Simulation summary

formula; space group; system; theory; density of states within about 0.4 eV of the Fermi energy [states/eV per atom]
HfPtSi2; Pmn21; Ge substituting for Si (next to 3 Hf, 4 Pt and 3 Si), 1 in 16; PBEsol; 0.348